{"compound": "tetragonal polymorph of HfO2 (P42/nmc) with 6.25% of its cation sites taken by La and 6.25% by Ta", "system": "epitaxial constraint: polar phase (001), biaxial strain -2%, orientation of lowest energy for this phase, 1 SQS, Hf28La2Ta2O64", "method": "r2SCAN+rVV10", "remark": "the tetragonal cell is distorted, and is tetragonal only on average", "mean bond length at Ta sites [angstrom]": 1.958}
{"compound": "beryllium-doped GaAlAs2 (P-4m2) containing 6.8×10²⁰ cm⁻³ of substitutional Be_Al (6.25% of that sublattice)", "system": "ordered alloy supercell, periodic charge-neutral doping, pristine r2SCAN lattice constants, SOC not included", "method": "r2SCAN", "remark": "not checked against measurements", "p/NA": 1}
{"compound": "bare wurtzite ZnO(10-10)", "system": "ordered monolayer of the phosphonic acid C11H25O4P (R-PO(OH)2 → RPO3H* + H*, R = 11-hydroxyundecyl, H* on a surface anion)", "method": "rev-vdW-DF2", "remark": "not checked against measurements; a small difference, which magnifies errors; at one density or more, a proton has passed between the heads, so the equation gives their average form", "reaction energy per additional molecule as coverage goes from 2.98 to 3.98 nm⁻² (negative if favourable) [eV]": -3.1}
{"compound": "the reaction Cu(hfac)(cod)* → Cu(cyclo[CH2CH2CHCHCH2CHCHCH])(hfac)* + H* on Al-terminated θ-CuAl2(001) precovered with 3.8 C2H5 per nm²", "system": "1.83 nm² cell, cod: 1,5-cyclooctadiene, hfac: hexafluoroacetylacetonate", "method": "r2SCAN+rVV10//rev-vdW-DF2", "remark": "the same calculation in rev-vdW-DF2 missed its lab check on clean surfaces' barriers; the layer rearranges into a higher form than its reference, and a lower one may exist; an adsorbed state may be short-lived; it may split as it lands; the surface itself rearranges", "activation energy from the adsorbed reactant [eV]": 1.80}
{"compound": "amorphous indium gallium zinc oxide with an atomic ratio of In:Ga:Zn = 3:1:1", "system": "O atom (of a hydroxyl; neighbours In at 2.12 Å (which has 6 O), In at 2.25 Å (5 O), In at 2.61 Å (6 O); H at 0.978 Å; 0.98 Å from the defect) at an O vacancy holding two H (charge +2; as one H on metal and a hydroxyl; the missing O was bonded to 1 In and 2 Ga; nearest metals Ga at 1.9 Å, Ga at 2.2 Å, In at 2.8 Å, In at 3.4 Å and In at 3.5 Å)", "method": "HSE06 ΔSCF on r2SCAN geometries", "remark": "a learned potential made the glass; without the cell's charged background, about 0.2 eV higher per unit of positive charge", "O 1s binding energy relative to the average for oxygen in the defect-free film [eV]": 1.28}
{"compound": "conversion of adsorbed HfBr2 and adsorbed hydrogen into adsorbed HfBr and adsorbed HBr on Hf/N-terminated HfN(100)", "method": "optB88-vdW//rev-vdW-DF2", "remark": "the same calculation in rev-vdW-DF2 missed its lab check; a lower path, on which other bonds change too, may exist; freeing the products takes more than this barrier; a reactant or product has no intact minimum", "transition-state energy relative to the separately adsorbed reactants [eV]": 3.51}
{"compound": "silicon (Si)", "system": "Pt(Si)-Se(Si) complex, charge +1, spin 1/2, about C1 symmetry, nucleus: Si with 4 Si at 2.35 to 2.36 Å, 5.97 Å from the atom with the most spin", "method": "PBEsol on HSE06 geometries", "remark": "sensitive to the k-mesh; rough, as it's sensitive to the k-mesh; the isotropic part lacks core polarization", "Si-29 contact hyperfine constant [MHz]": -8.02, "A_dip(²⁹Si) (A∥ = A_iso + 2A_dip) [MHz]": -2.00}
{"compound": "[WO2(C2H4NO2)(OH)2]- (solvent: water)", "system": "octahedral, singlet, ligand bound by 1 O on N and 1 carbonyl O, protonated at amide N; ligand, in any protonation state: acetohydroxamate", "method": "B3LYP-D4/C-PCM with 12 explicit outer waters", "mean bond length from W to the ligand's O on N [Å]": 2.175, "average of the W–O(C=O) bond lengths [angstrom]": 2.281, "mean W=O distance [angstrom]": 1.760, "W–O(H) bond length (avg.) [angstrom]": 1.948, "number of H-bonds donated to outer-shell waters": 2, "number of H-bonds accepted from outer-shell waters": 6}
{"compound": "c-CH(O)CH2CH2CHCHCH2CH2CH/Rh(100)", "method": "rev-vdW-DF2", "remark": "this method missed its lab check", "E_f [H2O(g)/CH4(g)/H2(g) reference] [eV]": 6.40}
{"compound": "diniobium nitride (Nb2N)", "space_group": "P-31m, no. 162", "system": "point defect Rh(Nb), chemical potentials bounded by the elemental phases or spontaneous vacancy formation, competing compounds not considered", "method": "RPBE on r2SCAN geometries", "remark": "not checked against measurements", "solution energy of Rh under Nb-rich conditions, relative to bulk Rh [eV]": 2.01, "solution energy of Rh under N-rich conditions, relative to bulk Rh [eV]": 0.79}
{"compound": "amorphous In-Zn oxide (In:Zn = 1:1)", "system": "Zn atom (bonded to 4 O; 3.29 Å from the defect) at interstitial H (charge +1; as a hydroxyl; nearest metals Zn at 2.5 Å, Zn at 2.5 Å, Zn at 2.5 Å, In at 2.7 Å and In at 2.8 Å)", "method": "r2SCAN", "remark": "such values missed their lab check; a learned potential made the glass; includes a lasting rearrangement of the glass", "nuclear quadrupole coupling constant C_Q of ⁶⁷Zn [MHz]": 20.7, "η (EFG)": 0.20}
{"compound": "amorphous In-Zn mixed oxide with a molar In-to-Zn ratio of 2:1", "system": "O atom (bonded to 3 In and 1 Zn; 3.35 Å from the defect) at interstitial H (charge +1; as a hydroxyl; nearest metals Zn at 2.4 Å, In at 2.6 Å, In at 2.8 Å, In at 2.9 Å and In at 3.0 Å)", "method": "LAK on r2SCAN geometries", "remark": "such values missed their lab check; a learned potential made the glass; the structure isn't a minimum in HSE06", "¹⁷O quadrupole coupling constant (C_Q) [MHz]": 3.23}
{"compound": "the reaction Ni(CH2CHCH2)* → Ni* + CH2CHCH2* on Ni(111)", "method": "RPBE//rev-vdW-DF2", "remark": "this method puts whole depositions too far uphill", "reaction energy with each species adsorbed separately [eV]": 0.72}
{"compound": "hydroxylated β-Ga2O3(010) with 5.8 terminal and 5.8 bridging OH per nm²", "system": "etch step *Ga + *OH + HCl(g) + H2O(g) → *Ga-Cl + H2O(g) + H2O(g) (HCl turning OH into H2O, with H2O as the proton's relay), in-plane cell area of 1.37 nm²", "method": "RPBE//r2SCAN+rVV10", "remark": "not checked against measurements; a better way to the gas may need less", "combined desorption energy of the two volatile products [eV]": 0.89}
{"compound": "an extra Ni atom in amorphous Al2SiO5", "system": "charge +1, mean over cells", "method": "r2SCAN", "remark": "a learned potential made the glass", "Ni Bader charge, initial configuration of migration [e]": 0.73, "M_tot at the migration IS [μB]": 1, "d_min(Ni–X), X = any atom, migration initial state [angstrom]": 1.94, "network deformation energy of the glass in the initial configuration of the diffusion hop [eV]": 0.62}
{"compound": "MoSSe/MoSSe bilayer (AbA BcB, bottom layer Se-Mo-S, top layer S-Mo-Se, both read upward)", "system": "biaxial strain ε = -2%, site order: bottom to top, uppercase = anion", "method": "optB86b-vdW", "remark": "not checked against measurements", "energy of the valence band top measured from the vacuum level above [eV]": -4.966, "vacuum-aligned CBM (top-side vacuum reference) [eV]": -3.932}
{"compound": "(10-10) surface of GaN with one NH2 group bonded to each outermost gallium and one hydrogen atom to each outermost nitrogen", "system": "band of the Hf-N stretch of NH bonded to Ga and Hf (mixed with the Ga-N stretch of NH bonded to Ga and Hf; one mode per cell) at the reacting site after the step N-H* + HfCl4 → N-HfCl3* + HCl, simulation cell of 1.0 nm²", "method": "rev-vdW-DF2", "remark": "the product may have lower forms", "harm. freq. [cm-1]": 767}
{"compound": "β-Si3N4(0001) with 6.0 F and 6.0 NH per nm²", "system": "ligand transfer F* + AlCl3 → Cl* + AlFCl2, which hands Cl to a top Si atom (originally bonded to 3 N and 1 F), 1.50 nm² cell", "method": "ωB97M-V//r2SCAN+rVV10 with a CCSD(T) cluster correction", "remark": "not checked against measurements", "adsorption energy of the reactant in the initial state, negative when bound [eV]": -1.04, "ΔE (separated reactants → separated products) [eV]": 0.38, "reaction energy to the adsorbed products, referenced to the separated reactants, excluding desorption [eV]": -0.73, "product desorption energy [eV]": 1.12}
{"compound": "SiF3I* → SiF2I* + F* on the Ni/Si-terminated NiSi(010) surface (lattice parameters b < a < c)", "method": "harmonic transition-state theory on optB88-vdW//rev-vdW-DF2", "remark": "the same calculation in rev-vdW-DF2 missed its lab check on barriers; the path may rise further; only an estimate, as no saddle converged", "lg(k_fwd/s⁻¹) at 200 °C": 9.2, "lg(k_fwd/s⁻¹) at 300 °C": 9.7, "lg(k_fwd/s⁻¹) at 400 °C": 10.0, "log10 of the reverse reaction rate per site in s⁻¹ at unit coverages and 300 °C": 1.2, "common logarithm of the reaction probability per molecule striking the surface from the gas at 300 °C": -2.7}
{"compound": "MgZnO2 (Pmc21) with 12.5% of the Mg sites occupied by Nb (2.6×10²¹ cm⁻³)", "system": "ordered alloy supercell, periodic charge-neutral doping, pristine r2SCAN lattice constants, SOC not included", "method": "LAK on r2SCAN geometries", "remark": "not checked against measurements; one dopant per cell can't show mixed charge states", "free-electron density normalized to the dopant density (n/N_dop)": 1}
{"compound": "transition state 2 of the Si(GeH3)(OH)F-GeH3 + OH⁻ reaction in aqueous solution (Si–Ge scission, cluster model of SiGe)", "system": "3 further explicit waters, etchant at 1 mol/L, associative path; at this point: Si-Ge breaks", "method": "B3LYP-D4/C-PCM", "Si–Ge distance to the leaving group [angstrom]": 3.170, "imag. freq. (abs. value) [cm-1]": 51}
{"compound": "amorphous Nb2O5", "system": "one Kr atom, at one cell's lowest site, centred 2.71 Å from the nearest atom of the undisturbed glass, closest contact Kr to O 2.90 Å, at rest", "method": "r2SCAN+rVV10", "remark": "a learned potential made the glass", "atoms-in-molecules (AIM) charge on krypton [e]": 0.02, "maximum host-atom displacement [angstrom]": 0.31, "glass strain energy [eV]": 0.19}
{"compound": "amorphous In-Ga-Zn oxide (In:Ga:Zn = 1:3:2)", "system": "O atom (bonded to 2 Ga and 2 Zn; to 2 Ga and 1 Zn without the defect; 3.77 Å from the defect) at interstitial H (charge -1; as a hydroxyl; nearest metals Zn at 2.3 Å, Zn at 2.4 Å, Ga at 2.6 Å, In at 2.6 Å and In at 3.0 Å)", "method": "r2SCAN", "remark": "such values missed their lab check; a learned potential made the glass; metals trap two of the electrons, and in HSE06 such forms are almost never as stable as charge +1", "¹⁷O quadrupole coupling constant (C_Q) [MHz]": -3.33, "η (EFG)": 0.38}
{"compound": "alpha-quartz silica", "system": "Ga(Si)-S(O) complex, charge 0, spin 1/2, about C1 symmetry, nucleus: O with 2 Si at 1.61 to 1.62 Å, 3.07 Å from the atom with the most spin", "method": "r2SCAN on HSE06 geometries", "¹⁷O CQ [MHz]": -5.28, "Voronoi spin population of the atom [electrons]": 0.011}
{"compound": "F-terminated monoclinic HfO2(001) (7.6 bridging F/nm²)", "system": "surface Hf atom (bonded to 4 O and 2 F, and to Cl of the adsorbate; 1.0 Å below the adsorbate-free surface's top heavy atom) beside intact adsorbed SiMe3Cl, at a coverage of 0.95/nm²", "method": "r2SCAN on r2SCAN+rVV10 geometries", "remark": "one of several forms of this termination; the surface is metastable, as it has a lower form; at best metastable, as a reacted form is lower", "Bader atomic charge q(Hf) in the electronic ground state [e]": 2.64, "Bader charge on Hf in the core-hole state, including the charge of the hole [e]": 2.80}
{"compound": "C interstitial near the Al2O3/4H-SiC(0001) interface", "system": "0.5 Å past interface 2 into amorphous Al2O3 on the 4H-SiC(000-1) C face, bonds to 1 C and 3 Si when charged +2, to 2 Al, 1 C and 1 Si when charged -4", "method": "TASK", "remark": "one site in one model; a metastable level in HSE06; includes a wider rearrangement of the stack; its depth differs with its charge; the same calculation in HSE06 missed its lab check", "(+2/+1) charge transition level above the VBM of 4H-SiC [eV]": 0.84, "(+1/0) charge transition level above the VBM of 4H-SiC [eV]": 0.15}
{"compound": "amorphous In-Ga mixed oxide with a molar In-to-Ga ratio of 1:5", "system": "In atom (bonded to 4 O; to 5 O without the defect; 2.22 Å from the defect) at an O vacancy holding one H (charge +1; as H on metal; the missing O was bonded to 1 In and 2 Ga; nearest metals Ga at 1.7 Å, In at 2.2 Å, Ga at 2.8 Å, Ga at 3.0 Å and Ga at 3.3 Å)", "method": "HSE06 on r2SCAN geometries", "remark": "such values missed their lab check, which had only other elements; a learned potential made the glass; includes a lasting rearrangement of the glass", "C_Q (e²qQ/h) of ¹¹⁵In [MHz]": 145}
{"compound": "a-SiOₓ, x = 1.75, with a single In interstitial", "system": "charge state q = +3, electron chemical potential at midgap, average over the cells' most stable sites", "method": "DD-PBE0 on r2SCAN geometries", "remark": "not checked against measurements; the glass is a bond-switching model", "incorporation energy relative to an isolated In atom [eV]": 3.09}
{"compound": "Ge–Ge bond-breaking reaction of NH4⁺/HF2⁻ with Ge(OH)3-GeH3, a cluster model for germanium, in water", "system": "+3 explicit H2O, [preassociated etchant] = 1 M, direct path, no adduct, not the lowest found", "method": "r2SCAN-D4/SMD//B3LYP-D4", "remark": "this method missed its lab check; ωB97M-V's barriers for Ge and SiGe are far above those from measured etch rates", "effective activation Gibbs energy at 25 °C (maximum rise above the lowest preceding minimum, reactants included) [kJ/mol]": 137.5}
{"compound": "adsorbed Ag monomer on Cu(111) stretched biaxially by 1.5%", "method": "r2SCAN+rVV10", "remark": "not checked against measurements", "lowest-barrier direction's hop activation energy [eV]": 0.047}
{"compound": "gallium phosphide (GaP)", "system": "point defect Mn(Ga), total magnetic moment 4 μB for q = 0 and 5 μB for q = -1", "method": "HSE06", "remark": "such values missed their lab check", "spectral width of the emission at T = 0 K (e⁻ capture, initial q = 0) [eV]": 0.13, "emission FWHM at 0 K for hole capture in charge state -1 [eV]": 0.11}
{"compound": "gas-phase insertion pathway from SiH2I2 + SiF2 to SiHF2SiHI2", "method": "CCSD(T)//ωB97X-D3(BJ)", "enthalpy change from reactants to products at 298 K [kJ/mol]": -125.7}